Calculated properties

- KRhO2 [P63/mmc]: DFT (LDA) computed band gap 1.21 eV